Simulation summary

Calculations on the gas-phase dissociative electron attachment e⁻ + NbF5(PMe3) → NbF5⁻ + PMe3 with r2SCAN-D4//ωB97X-D3(BJ) (remark: not checked against measurements) yield a thermodynamic threshold energy at 0 K of -0.39 eV. With B2GP-PLYP-D3(BJ)//ωB97X-D3(BJ), we obtain for the gas-phase dissociative ionization e⁻ + WO2(NEt2)2 → WO(NEt2)2⁺ + O + 2 e⁻ (remark: not checked against measurements) a thermodynamic threshold energy at 0 K of 13.37 eV. With ωB97M-V//ωB97X-D3(BJ), we obtain for the gas-phase dissociative ionization e⁻ + PH(NEt2)2 → P(NEt2)2⁺ + H + 2 e⁻ (remark: not checked against measurements) a thermodynamic threshold energy at 0 K of 8.41 eV. Calculations on the gas-phase dissociative ionization e⁻ + Cu(allyl)2 → Cu(allyl) + allyl⁺ + 2 e⁻ with CCSD(T)//ωB97X-D3(BJ) (remark: not checked against measurements) yield a thermodynamic threshold energy at 0 K of 9.77 eV.